## wurtzite GaN in P63mc, Zn on Ga's site next to interstitial Ga
DFT (r2SCAN) results
remark: Zn_Ga–Ga_i(+2) has rearranged away from the named sites; Zn_Ga–Ga_i(0) has rearranged away from the named sites
transition level above valence band (+2/0): 2.52 eV

## TaW in Pm-3m, dilute Mo solute
DFT (r2SCAN) results
remark: it replaces W; with a chemical potential of -0.18 eV for the replaced atom
heat of solution from its element: -0.37 eV

## In3Ru(111) slab in P42/mnm, tetragonal, outermost layer half a layer of In, subsurface In, from the bulk band edges
DFT (r2SCAN) results
ionization energy: 4.27 eV

## double perovskite LuLiCs2Cl6(100) slab, outermost layer half a layer of Cs2Cl2, subsurface LiLuCl4, from the bulk band edges
hybrid DFT (HSE06) results
ionization energy: 7.01 eV